- clean W(110) vs. amorphous SiO2 with 4.1 OH/nm², initial uptake of bis(cyclopentadienyl)dimethylhafnium after the inhibitor bis(dimethylamino)dimethylsilane (100 Pa; a full layer wherever it stays), precursor pressure of 10 Pa: transition-state theory on optB88-vdW//r²SCAN+rVV10 (no better than guessing on published processes) (remark: r2SCAN+rVV10 missed its lab check on sticking probabilities; first steps on ideal surfaces, not a film's selectivity; one patch of a glass that a learned potential made; the limits are for a further step that takes 1 s or no time; the slab has a lower form; this approach missed its lab check on selectivity; uptake on SiO2 is rough; uptake on W(110) is rough) lower limit of log10 r_uptake(W(110)) − log10 r_uptake(SiO2) at 150 °C -15.1, lower limit of log10 r_uptake(W(110)) − log10 r_uptake(SiO2) at 250 °C -14.8, lower limit of log10 r_uptake(W(110)) − log10 r_uptake(SiO2) at 350 °C -14.7, upper estimate of log10 of the uptake rate on W(110) relative to SiO2 at 150 °C -8.7, upper estimate of log10 of the uptake rate on W(110) relative to SiO2 at 250 °C -7.3, upper estimate of log10 of the uptake rate on W(110) relative to SiO2 at 350 °C -6.4